| formula | case | functional | remark | top-minus-bottom electron barrier asymmetry at D = 0, expressed as a voltage [V] |
|---|---|---|---|---|
| polar Pca2_1 Hf0.5Zr0.5O2(001) slab between the (110) faces of two tungsten electrodes shorted together | 8 cation planes thick, ordered alloy, bcc W strained to fit the film, abrupt single-domain model, polarization counted from cubic fluorite, with Ta in place of all the outermost cations and 1/2 O added for each outermost cation at its top interface | TASK on r2SCAN+rVV10 geometries | not checked against measurements; such voltages were far off in lab checks, mostly with the wrong sign | -0.19 |